Task: estimate the r2SCAN result for the 119Sn Mössbauer parameters of hexagonal SnIrLu (space group P-62m, hexagonal).
Answer: tin isomer shift referenced to SnO2 or CaSnO3 1.57 mm/s, ΔEQ(Sn) -0.56 mm/s, EFG Vzz (Sn) 6.33 ×10²¹ V/m² and EFG asymmetry parameter η at the Sn site 0.65

Task: estimate the r2SCAN result for the 119Sn Mössbauer spectrum of ScFe4Sn (space group F-43m).
Answer: tin isomer shift referenced to SnO2 or CaSnO3 1.42 mm/s and ΔEQ(Sn) 0.00 mm/s

Task: estimate the r2SCAN result for the 119Sn Mössbauer parameters of cubic SnZn4Mg (space group F-43m, cubic).
Answer: tin isomer shift referenced to SnO2 or CaSnO3 2.75 mm/s and ΔEQ(Sn) 0.00 mm/s

Q: What does r2SCAN give for the 119Sn Mössbauer parameters of tetragonal SnZnAu2Ba (space group I-4m2, tetragonal)?
A: The tin isomer shift referenced to SnO2 or CaSnO3 is 1.94 mm/s, the ΔEQ(Sn) is 0.69 mm/s, the EFG Vzz (Sn) is -8.30 ×10²¹ V/m² and the EFG asymmetry parameter η at the Sn site is 0.00.